Simulation summary

Q: What does r2SCAN give for Re impurity at the (10-11) symmetric tilt boundary with [1-210] tilt axis in hexagonal close-packed Ru (Ru substitutional site, 1.9 Å off the boundary plane, 1 solute/0.66 nm²) (remark: this method missed its lab check)?
A: The E_seg vs. substitutional solute in bulk Ru (E_seg < 0: segregation favored) is 0.00 eV.